With PET-MAD-S 1.6 (machine-learned potential), we obtain for V3Au2 [I4/mmm] a shear modulus (Hill average) of 54.21 GPa, a Young's modulus (Hill average) of 145.9 GPa, an elastic constant C11 of 221.9 GPa, an elastic constant C12 of 123.8 GPa, an elastic constant C13 of 133.9 GPa and an elastic constant C33 of 193.2 GPa.

Calculations on a neutral Zr vacancy in ZrNb2MoN4 [P3m1] (32-atom cell) with GGA-PBEsol yield a density of states within about 0.4 eV of the Fermi level of 0.257 states/eV per atom.

With r²SCAN, we obtain for a (001) slab of Cu1 Te1 Y2 [Cmcm, No. 63] (8.7 Å thick film) a mean distance to the nearest neighbour of 2.849 Å, a distance between the film's outermost nuclei of 7.153 Å and a shortest distance between two atoms of 2.495 Å.

With HSEsol, we obtain for MoAl4 [Cm] a density of states within about 0.4 eV of the Fermi level of 0.260 states/eV per atom.

Calculations on the (001) surface of GdP5 [P21/m] (15.5 Å film) with HSE yield an electron affinity of 4.7 eV.

Calculations on a (001) slab of Al3 Cu1 Ru2 [Pmma, No. 51] (12.6 Å thick film) with r2SCAN+SOC yield a density of states within about 0.2 eV of the Fermi level of 0.594 states/eV per atom.

Calculations on a sheet of Sn2S3 with r²SCAN yield an ionization potential of 5.9 eV.

With rVV10, we obtain for an isolated sheet of Pt1 Se4 Zr1 [C2/m, No. 12] (2-layer-thick film) a cleavage energy of 0.4 J/m2.

With r²SCAN, we obtain for Zr_Ta (site 3 of 3) in C5 Ta3 Ti1 V1 [R3m, No. 160] (substituted fraction x = 1/12) (remark: doubtful: the cells may differ in a second way, such as a distortion that only some of them made, so their differences needn't come from the stated change) a substitution energy of -0.5 eV.

With GGA-PBEsol, we obtain for Ba1 Cl1 N3 [P2_1/m, No. 11] an electron effective mass of 1.05 m_e.

Calculations on In_Ti (site 2 of 2) in O8 Sr2 Ti3 [C2/m, No. 12] (substituted fraction x = 1/6) with GGA-PBEsol yield a net spin moment of the cell of 0.994 μB and a largest spin moment on one atom of 0.134 μB.

With SOGGA11, we obtain for LaTl2BiSe4 [P2/m] a volume of 31 Å³/atom.

Calculations on a (0001) slab of Fe1 Pt3 [P6_3/mmc, No. 194] (8.9 Å thick film) with HSE yield a magnetic moment of 1.2 μB/atom.

Calculations on Fe_Mn in Mn1 Rh1 Sn1 Ti1 [F-43m, No. 216] (substituted fraction x = 1/8) with GAM (remark: doubtful: the moment doesn't fit the electron count, so bands are partly filled on this k-mesh) yield a net spin moment of the cell of 24.89 μB and a largest spin moment on one atom of 3.637 μB.

Calculations on a slab model of the (11-20) surface of As1 Pt1 Sr1 (film thickness ~11 Å, plane indexed on the ordered lattice, Ca replacing the outermost Sr atoms) with GGA-PBEsol yield a work function of 4.1 eV.

Calculations on neutral Vac_Se (site 3 of 10) in Pt2 Se10 Ta2 Ti1 [P1, No. 1] (30 atoms per supercell) with r2SCAN+rVV10 yield a density of states within about 0.4 eV of the Fermi level of 0.339 states/eV per atom.